Calculated properties

According to rigid-ion Morse (force field), Sn3SiO8 (space group R-3) has an arithmetic mean of the Voigt and Reuss shear moduli of 111.8 GPa, an E_VRH of 291.6 GPa, a stiffness matrix element C11 of 448.7 GPa, a stiffness matrix element C12 of 188.2 GPa, a stiffness matrix element C13 of 124.1 GPa and a stiffness matrix element C33 of 468.0 GPa.